DFT results

With ωB97M-V//ωB97X-D3(BJ), we obtain for the reaction AlBrI2(g) + e⁻ → AlI2⁺(g) + Br(g) + 2e⁻ (remark: not checked against measurements) a thermochemical threshold energy at 0 K of 11.24 eV. With CCSD(T)//ωB97X-D3(BJ), we obtain for the gas-phase dissociative electron attachment e⁻ + BOCl2 → BOCl + Cl⁻ (remark: not checked against measurements) a thermochemical threshold energy at 0 K of -2.56 eV. With B2GP-PLYP-D3(BJ)//ωB97X-D3(BJ), we obtain for the gas-phase dissociative ionization e⁻ + IrH(PF3)3 → IrH(PF3)2⁺ + PF3 + 2 e⁻ (remark: not checked against measurements) a thermochemical threshold energy at 0 K of 10.46 eV. With B2GP-PLYP-D3(BJ)//ωB97X-D3(BJ), we obtain for the reaction BCl2(PH3)(g) + e⁻ → BCl(PH3)⁺(g) + Cl(g) + 2e⁻ (remark: not checked against measurements) a thermochemical threshold energy at 0 K of 11.16 eV.